Relaxed structures from a DFT study of BCl3 adsorbed on 4H-SiC(000-1), with one H on each top C atom

They can include metastable forms and reference structures, such as a clean host or a free molecule. Learned potentials proposed many of the starting structures, and made any amorphous part.

A slab (BC48Cl3H24Si48), relaxed in r2SCAN+rVV10 with the first 36 atoms held:
124
Lattice="10.6518 0 0 -5.3259 9.2248 0 0 0 32" pbc="T T F"
H 0 0 5
H 5.326 0 5
H 2.663 1.537 5
H 7.989 1.537 5
H 0 3.075 5
H 5.326 3.075 5
H -2.663 4.612 5
H 2.663 4.612 5
H 0 6.15 5
H 5.326 6.15 5
H -2.663 7.687 5
H 2.663 7.687 5
Si 0 0 6.491
Si 5.326 0 6.491
Si 2.663 1.537 6.491
Si 7.989 1.537 6.491
Si 0 3.075 6.491
Si 5.326 3.075 6.491
Si -2.663 4.612 6.491
Si 2.663 4.612 6.491
Si 0 6.15 6.491
Si 5.326 6.15 6.491
Si -2.663 7.687 6.491
Si 2.663 7.687 6.491
C 3.551 0 7.114
C 8.877 0 7.114
C 0.888 1.537 7.114
C 6.213 1.537 7.114
C -1.775 3.075 7.114
C 3.551 3.075 7.114
C 0.888 4.612 7.114
C 6.213 4.612 7.114
C -1.775 6.15 7.114
C 3.551 6.15 7.114
C -4.438 7.687 7.114
C 0.888 7.687 7.114
Si 3.551 0 9.005
Si 8.877 0 9.005
Si 0.888 1.537 9.005
Si 6.214 1.537 9.005
Si -1.775 3.075 9.005
Si 3.551 3.075 9.005
Si 0.888 4.612 9.005
Si 6.214 4.612 9.005
Si -1.775 6.15 9.005
Si 3.551 6.15 9.005
Si -4.438 7.687 9.005
Si 0.888 7.687 9.005
C 0 0 9.639
C 5.326 0 9.64
C 2.663 1.538 9.639
C 7.989 1.537 9.639
C 0 3.075 9.639
C 5.326 3.075 9.639
C -2.663 4.612 9.639
C 2.663 4.612 9.639
C 0 6.15 9.64
C 5.326 6.15 9.639
C -2.663 7.687 9.64
C 2.663 7.687 9.639
Si 0 0 11.523
Si 5.326 0 11.523
Si 2.663 1.538 11.522
Si 7.989 1.537 11.523
Si 0 3.075 11.523
Si 5.326 3.075 11.523
Si -2.663 4.612 11.522
Si 2.663 4.612 11.523
Si 0 6.15 11.523
Si 5.326 6.15 11.523
Si -2.663 7.687 11.523
Si 2.664 7.687 11.522
C 1.775 0 12.152
C 7.102 0 12.152
C -0.888 1.537 12.154
C 4.438 1.538 12.152
C 1.775 3.075 12.153
C 7.101 3.075 12.153
C -0.888 4.612 12.153
C 4.438 4.612 12.154
C -3.551 6.149 12.152
C 1.776 6.15 12.153
C -0.888 7.687 12.155
C 4.439 7.687 12.153
Si 1.775 0.001 14.043
Si 7.102 0 14.043
Si -0.887 1.538 14.045
Si 4.438 1.538 14.043
Si 1.775 3.075 14.044
Si 7.101 3.074 14.044
Si -0.888 4.612 14.043
Si 4.438 4.612 14.046
Si -3.551 6.149 14.043
Si 1.776 6.15 14.043
Si -0.888 7.687 14.047
Si 4.439 7.687 14.044
C 0.001 0 14.641
C 5.327 0.002 14.639
C 2.663 1.538 14.639
C 7.989 1.537 14.641
C 0 3.075 14.641
C 5.326 3.075 14.641
C -2.663 4.612 14.639
C 2.663 4.613 14.641
C 0.001 6.148 14.639
C 5.326 6.15 14.641
C -2.664 7.688 14.639
C 2.664 7.687 14.639
H 5.336 0.016 15.739
H 2.662 1.539 15.74
H 7.987 1.536 15.743
H 0 3.078 15.743
H 5.326 3.072 15.743
H 2.66 4.614 15.743
H 7.988 4.611 15.74
H 0.009 6.134 15.74
H 5.329 6.151 15.743
H -2.682 7.688 15.739
H 2.664 7.687 15.74
H -5.323 9.224 15.743
Cl -1.783 6.2 18.262
B -0.898 7.699 18.256
Cl 0.842 7.681 18.259
Cl -1.754 9.214 18.253

A slab (BC48Cl3H24Si48), relaxed in r2SCAN+rVV10 with the first 36 atoms held:
124
Lattice="10.6518 0 0 -5.3259 9.2248 0 0 0 32" pbc="T T F"
H 0 0 5
H 5.326 0 5
H 2.663 1.537 5
H 7.989 1.537 5
H 0 3.075 5
H 5.326 3.075 5
H -2.663 4.612 5
H 2.663 4.612 5
H 0 6.15 5
H 5.326 6.15 5
H -2.663 7.687 5
H 2.663 7.687 5
Si 0 0 6.491
Si 5.326 0 6.491
Si 2.663 1.537 6.491
Si 7.989 1.537 6.491
Si 0 3.075 6.491
Si 5.326 3.075 6.491
Si -2.663 4.612 6.491
Si 2.663 4.612 6.491
Si 0 6.15 6.491
Si 5.326 6.15 6.491
Si -2.663 7.687 6.491
Si 2.663 7.687 6.491
C 3.551 0 7.114
C 8.877 0 7.114
C 0.888 1.537 7.114
C 6.213 1.537 7.114
C -1.775 3.075 7.114
C 3.551 3.075 7.114
C 0.888 4.612 7.114
C 6.213 4.612 7.114
C -1.775 6.15 7.114
C 3.551 6.15 7.114
C -4.438 7.687 7.114
C 0.888 7.687 7.114
Si 3.551 0 9.005
Si 8.877 0 9.005
Si 0.888 1.537 9.005
Si 6.214 1.538 9.005
Si -1.775 3.075 9.005
Si 3.551 3.075 9.005
Si 0.888 4.612 9.005
Si 6.214 4.612 9.005
Si -1.775 6.15 9.005
Si 3.551 6.15 9.005
Si -4.438 7.687 9.005
Si 0.888 7.687 9.005
C 0 0 9.64
C 5.326 0 9.639
C 2.663 1.537 9.639
C 7.989 1.538 9.639
C 0 3.075 9.639
C 5.326 3.075 9.64
C -2.663 4.612 9.639
C 2.663 4.612 9.639
C 0 6.15 9.639
C 5.326 6.15 9.639
C -2.663 7.687 9.639
C 2.663 7.687 9.639
Si 0 0 11.523
Si 5.326 0.001 11.523
Si 2.663 1.538 11.523
Si 7.989 1.538 11.523
Si 0 3.075 11.523
Si 5.326 3.075 11.523
Si -2.663 4.612 11.523
Si 2.664 4.612 11.523
Si 0 6.15 11.523
Si 5.326 6.15 11.523
Si -2.663 7.688 11.523
Si 2.664 7.688 11.523
C 1.776 0 12.154
C 7.102 0 12.153
C -0.887 1.538 12.154
C 4.439 1.538 12.153
C 1.776 3.075 12.153
C 7.101 3.075 12.153
C -0.888 4.612 12.152
C 4.439 4.612 12.153
C -3.55 6.15 12.153
C 1.776 6.15 12.152
C -0.888 7.688 12.152
C 4.439 7.688 12.154
Si 1.775 0 14.045
Si 7.102 0 14.043
Si -0.887 1.538 14.045
Si 4.439 1.538 14.044
Si 1.776 3.075 14.044
Si 7.101 3.075 14.044
Si -0.889 4.61 14.043
Si 4.439 4.612 14.045
Si -3.551 6.15 14.044
Si 1.779 6.15 14.043
Si -0.889 7.69 14.043
Si 4.439 7.688 14.045
C 0 0 14.642
C 5.327 0.001 14.64
C 2.663 1.538 14.642
C 7.989 1.538 14.641
C 0.001 3.075 14.641
C 5.326 3.075 14.641
C -2.663 4.613 14.64
C 2.663 4.612 14.64
C 0 6.15 14.632
C 5.326 6.15 14.641
C -2.663 7.687 14.641
C 2.663 7.688 14.641
H 0 0 15.743
H 5.329 0.001 15.741
H 2.663 1.539 15.743
H 7.988 1.537 15.743
H 0.002 3.076 15.742
H 5.326 3.075 15.743
H -2.664 4.615 15.741
H 2.662 4.61 15.741
H 0 6.15 15.732
H 5.327 6.15 15.743
H -2.663 7.685 15.742
H 2.662 7.69 15.742
Cl -0.93 4.706 18.304
Cl 1.742 6.104 18.303
B 0.003 6.176 18.297
Cl -0.803 7.719 18.306

A slab (BC48Cl3H24Si48), relaxed in r2SCAN+rVV10 with the first 36 atoms held:
124
Lattice="10.6518 0 0 -5.3259 9.2248 0 0 0 32" pbc="T T F"
H 0 0 5
H 5.326 0 5
H 2.663 1.537 5
H 7.989 1.537 5
H 0 3.075 5
H 5.326 3.075 5
H -2.663 4.612 5
H 2.663 4.612 5
H 0 6.15 5
H 5.326 6.15 5
H -2.663 7.687 5
H 2.663 7.687 5
Si 0 0 6.491
Si 5.326 0 6.491
Si 2.663 1.537 6.491
Si 7.989 1.537 6.491
Si 0 3.075 6.491
Si 5.326 3.075 6.491
Si -2.663 4.612 6.491
Si 2.663 4.612 6.491
Si 0 6.15 6.491
Si 5.326 6.15 6.491
Si -2.663 7.687 6.491
Si 2.663 7.687 6.491
C 3.551 0 7.114
C 8.877 0 7.114
C 0.888 1.537 7.114
C 6.213 1.537 7.114
C -1.775 3.075 7.114
C 3.551 3.075 7.114
C 0.888 4.612 7.114
C 6.213 4.612 7.114
C -1.775 6.15 7.114
C 3.551 6.15 7.114
C -4.438 7.687 7.114
C 0.888 7.687 7.114
Si 3.551 0 9.005
Si 8.877 0 9.005
Si 0.888 1.537 9.005
Si 6.214 1.537 9.005
Si -1.775 3.075 9.005
Si 3.551 3.075 9.005
Si 0.888 4.612 9.005
Si 6.214 4.612 9.005
Si -1.775 6.149 9.005
Si 3.551 6.149 9.005
Si -4.438 7.687 9.005
Si 0.888 7.687 9.005
C 0 0 9.639
C 5.326 0 9.64
C 2.663 1.537 9.639
C 7.989 1.537 9.639
C 0 3.075 9.639
C 5.326 3.075 9.64
C -2.663 4.612 9.64
C 2.663 4.612 9.639
C 0 6.149 9.639
C 5.326 6.149 9.639
C -2.663 7.687 9.639
C 2.663 7.687 9.639
Si 0 -0.001 11.522
Si 5.326 -0.001 11.523
Si 2.663 1.537 11.523
Si 7.989 1.537 11.523
Si 0 3.075 11.523
Si 5.326 3.074 11.523
Si -2.663 4.612 11.523
Si 2.663 4.612 11.523
Si 0 6.149 11.523
Si 5.326 6.149 11.523
Si -2.663 7.686 11.523
Si 2.663 7.687 11.523
C 1.776 -0.001 12.152
C 7.101 -0.001 12.154
C -0.888 1.537 12.152
C 4.439 1.537 12.153
C 1.775 3.074 12.154
C 7.101 3.075 12.154
C -0.888 4.612 12.154
C 4.438 4.612 12.153
C -3.551 6.149 12.154
C 1.775 6.149 12.153
C -0.887 7.687 12.153
C 4.438 7.686 12.152
Si 1.778 -0.001 14.042
Si 7.102 -0.001 14.046
Si -0.889 1.539 14.042
Si 4.439 1.537 14.044
Si 1.775 3.074 14.046
Si 7.101 3.075 14.045
Si -0.888 4.612 14.045
Si 4.438 4.611 14.044
Si -3.551 6.15 14.046
Si 1.775 6.149 14.044
Si -0.887 7.687 14.044
Si 4.437 7.684 14.041
C 0 -0.001 14.631
C 5.326 -0.001 14.642
C 2.664 1.536 14.641
C 7.989 1.537 14.641
C 0 3.074 14.641
C 5.326 3.074 14.641
C -2.663 4.612 14.642
C 2.663 4.612 14.642
C 0 6.149 14.641
C 5.325 6.149 14.64
C -2.662 7.687 14.641
C 2.663 7.686 14.64
H 0 0.001 15.73
H 5.325 -0.001 15.743
H 2.665 1.533 15.742
H 7.992 1.539 15.742
H -0.003 3.073 15.742
H 5.326 3.075 15.742
H -2.663 4.611 15.743
H 2.664 4.613 15.743
H 0 6.149 15.742
H 5.321 6.149 15.741
H -2.661 7.691 15.742
H 2.665 7.682 15.741
Cl 0.874 1.416 18.315
Cl 6.206 7.626 18.296
Cl 3.592 9.128 18.304
B 5.333 9.132 18.299
